The reaction B-N + NH3 → B-NH2 + H-N of one molecule with one B-N bond in amorphous sp² network of BN (at one 1.51 Å bond picked for a low transition state and for a low product, with the attacked B bonded to 3 N, and the leaving N to 3 B at angles of 105° and 135° to the bond, at the transition state) was studied in r2SCAN+rVV10 (remark: the glass is a bond-switching model; the highest of 2 saddles), where its q_Bader(attacked B) equals 2.28 e, its leaving N Bader charge equals -2.11 e, its Bader charge on the N atom of the molecule equals -1.55 e and its Bader charge of the transferred hydrogen equals 0.49 e. The reaction B-O + HF → B-F + H-O of one molecule with one B-O bond in BPSG with an atomic ratio B:P:Si = 3:2:14 (modeled as Si28B6P4O75) (at one 1.35 Å bond picked as typical, with the attacked B bonded to 3 O, and the leaving O to 1 B and 1 Si at an angle of 142° to the bond, before the molecule comes) was studied in r2SCAN+rVV10 (remark: the glass is a bond-switching model), where its q_Bader(attacked B) equals 2.43 e and its leaving O Bader charge equals -1.62 e. Within r2SCAN+rVV10, the reaction B-C + NH3 → B-NH2 + H-C of one molecule with one B-C bond in amorphous SiBCN network in which 8% of the atoms are hydrogen (simulation cell Si28B24N54C8H10) (at one 1.72 Å bond picked for a low transition state, with the attacked B bonded to 1 N and 2 C, and the leaving C to 4 B at angles of 87°, 109° and 119° to the bond, before the molecule comes) (remark: the glass is a bond-switching model) is found to have a q_Bader(attacked B) of 1.93 e and a leaving C Bader charge of -2.48 e.